Simulation summary

Compound	Space group	Functional	Remark	Result
Ni	No. 225	RPBE on rescaled PBEsol geometries	not checked against measurements	area-normalised bulk conductance in the ballistic limit ([001] direction, 300 K) 1.76 ×10¹⁵ S/m²
osmium silicide (OsSi)	No. 221	r2SCAN	not checked against measurements	area-normalised bulk conductance in the ballistic limit ([111] direction, 300 K) 0.470 ×10¹⁵ S/m²
intermetallic ScAl	No. 221	r2SCAN	not checked against measurements	area-normalised bulk conductance in the ballistic limit ([100] direction, 300 K) 0.379 ×10¹⁵ S/m²
intermetallic Nb<sub>3</sub>Al	No. 223	RPBE on rescaled r2SCAN geometries	not checked against measurements	area-normalised bulk conductance in the ballistic limit ([10-1] direction, 300 K) 0.989 ×10¹⁵ S/m²